Calculated properties

Sc4N3S [R-3m]
functional: DFT-r2SCAN
ρ(300 K) for 8 nm × 8 nm wire from r2SCAN: 30.8 uOhm cm